Q: What does DFT-PBE give for Hf substituting for Zr (Hf(Zr)) (site 3 of 3) in Al2Zr5C3 (C2/m, no. 12) (1/15 substitution) (remark: doubtful: it includes the strain energy of another functional's geometry)?
A: The substitution energy is -0.19 eV.

Task: estimate the DFT-PBEsol result for Sn substituting for Al (Sn(Al)) in lithium aluminum disulfide (LiAlS2) (P3m1, no. 156) (1/9 substitution).
Answer: substitution energy 2.12 eV

Q: What does DFT (LDA) give for Cl substituting for S (Cl(S)) (next to 3 Zr) in PtZrS2Se2 (P3m1, no. 156) (1/8 substitution) (remark: doubtful: it includes the strain energy of another functional's geometry)?
A: The substitution energy is -0.40 eV.

Q: What does RPBE give for Bi substituting for Sn in SnSi4C5 (P3m1) (1 in 4) (remark: doubtful: it includes the strain energy of another functional's geometry)?
A: The substitution energy is 2.84 eV.